Crystal & Symmetry & Case & Method & Remark & Surface energy σ [J/m^2] \\
\hline
Ag2TeO3 & P21/c & (001) surface, 10.8 Å film & DFT-r2SCAN & - & 0.39 \\
Ni6Zn8Ga(0001) surface & R-3, rhombohedral & 9.7 Å film & PET-OMat-S (machine-learned potential) & - & 1.17 \\
Ti2TaMn(110) surface & P4/mmm, tetragonal & 12.6 Å film & DFT-PBEsol & - & 2.38 \\
La4CoCl5 & C2/m & (010) surface, 8.7 Å film & DFT-PBEsol & - & 0.58 \\
Mg2ScPd(110) surface & F-43m, cubic & 4.7 Å film & PET-OMat-S (machine-learned potential) & - & 0.85 \\
Mg3La2Zn3(11-20) surface & R3m, rhombohedral & 10.0 Å film & WC & doubtful: it includes the strain energy of another functional's geometry & 1.16 \\
Pd3In & Pm-3m & (311) surface, 4.8 Å film & PET-OMat-S (machine-learned potential) & - & 1.30 \\
NiBiO4(110) surface & I4_1md, tetragonal & 4.7 Å film & DFT-HSE06 & doubtful: it includes the strain energy of another functional's geometry & 0.75 \\
TlFeSe2(100) surface & C2/m, monoclinic & 10.3 Å film & DFT-r2SCAN & not the ground state; doubtful & 0.22 \\
MoPt3Pd3(0001) surface & P6_3/m, hexagonal & 9.0 Å film & optB88-vdW & doubtful: it includes the strain energy of another functional's geometry & 1.93 \\
SrCa3Zn2(110) surface & P4mm, tetragonal & 7.9 Å film & optPBE-vdW & doubtful: it includes the strain energy of another functional's geometry & 0.57 \\
SrAuGa2Sn(100) surface & Imm2, orthorhombic & 6.5 Å film & PET-MAD-S 1.6 (machine-learned potential) & - & 0.72 \\